First-principles data

Formula & Space group & Functional & Remark & Heat of formation [eV per atom] & expt. \\
\hline
MgSbSe3 & R-3 & SCAN+rVV10 & doubtful: it includes the strain energy of another functional's geometry & -0.55 & - \\
Zr5TeS3 & Cm & PET-OMat-S (machine-learned potential) & - & -1.19 & - \\
GaCuMn & P-6m2 & PET-OMat-S (machine-learned potential) & - & -0.06 & - \\
Ca4K2RbCsSb4 & I4mm & r2SCAN & - & -0.99 & - \\
Zr6ScHfSb4P4 & Cm & BEEF-vdW & doubtful: it includes the strain energy of another functional's geometry & -1.09 & - \\
GaInAuCa & C2/m & PET-OMAD-S (machine-learned potential) & - & -0.60 & - \\
Ni2Rh3InCo10 & Pm & PBEsol & - & 0.11 & - \\
YScAg4 & Cmmm & PBEsol & - & -0.33 & - \\
Ni6Sc2Si & C2/m & r2SCAN & - & -0.53 & - \\
MoW3Ge2Si6 & C2/m & PBEsol & - & -0.37 & - \\
La4Ga2Al & R-3m & SOGGA & doubtful: it includes the strain energy of another functional's geometry & -0.34 & - \\
Ni6Pt4CoFe3 & Pm & MACE-MPA-0 (machine-learned potential) & - & -0.01 & - \\
PbMgBa6O2 & Fm-3m & WC & - & -1.21 & - \\
W2VSi6 & C222 & r2SCAN & - & -0.33 & - \\
Sn4RhLa2 & Amm2 & PET-OMat-S (machine-learned potential) & - & -0.73 & - \\
Bi2ScZr3La4Sb2 & C2 & HSE06 & - & -0.85 & - \\
In4Sc4Te3Se5 & Cm & r2SCAN & - & -1.22 & - \\
Al3Ga3P5As & P1 & r²SCAN+D3(BJ)-ATM & - & -0.60 & - \\
cubic La2O3 & Ia-3 & PBEsol & - & -3.46 & La2O3 (A-type, P-3m1): formation enthalpy -1794 kJ/mol \\
Ir10NbZr & C2/m & PBEsol & - & -0.40 & - \\
Ag2Nb2Se5S & Amm2 & HSE06 & doubtful: it includes the strain energy of another functional's geometry & -0.68 & - \\
ReWS3Se & Cm & rVV10 & - & -0.52 & - \\
SnAg2MgTeSe3 & Cm & LDA & doubtful: it includes the strain energy of another functional's geometry & -0.34 & - \\
Zr6CN2 & P-31m & r2SCAN & - & -1.15 & - \\
Zn3BeTe2S2 & Cmm2 & LDA & - & -0.61 & - \\
Pd6BC & P312 & TM & - & -0.04 & - \\
AlSc4As3Se3 & Pmm2 & r2SCAN & - & -1.23 & - \\
β′-Mg9Si5 & - & r²SCAN+D3(BJ) & - & -0.14 & - \\
Sn2AuPdLa & P21/m & PBEsol & - & -0.78 & - \\
InSc2N3 & Cmcm & PBEsol & - & -1.27 & - \\
Sb4Te3SeBr4 & P3m1 & r²SCAN+D3(BJ) & - & -0.50 & - \\
Ni3Ir3Zr2 & Pmmm & LDA & doubtful: it includes the strain energy of another functional's geometry & -0.59 & - \\